Au3GeTe4 in I-42m | r²SCAN+rVV10 | average volume per atom 29.7 Å³ per atom
NiTiF8 in P-421m | r²SCAN+rVV10 | average volume per atom 11.4 Å³ per atom
NiIrPt3Cu9Ga2 in Pm | r²SCAN+rVV10 | average volume per atom 12.5 Å³ per atom
NaLuCl4 in Pbcn | r2SCAN meta-GGA | average volume per atom 27.9 Å³ per atom
Sr24RuSi8O7 in P-1 | r²SCAN+rVV10 | average volume per atom 26.2 Å³ per atom
In15GaS16 in Pm | r²SCAN+rVV10 | average volume per atom 23.6 Å³ per atom
Cu3VTe2S2 in Cmm2 | r²SCAN+rVV10 | average volume per atom 21.9 Å³ per atom
La4Ni3Os in Pmm2 | r2SCAN meta-GGA | average volume per atom 23.1 Å³ per atom
Ni3Ga4Si3 in Im-3m | r2SCAN meta-GGA | average volume per atom 14.0 Å³ per atom
Ag2MnTeO6 in P-31c | r²SCAN+U | average volume per atom 12.7 Å³ per atom
calcium hafnate in R-3 | DFT-LDA | average volume per atom 12.9 Å³ per atom
RhIr7BeHgAl6 in P4/nmm | r2SCAN meta-GGA | average volume per atom 13.6 Å³ per atom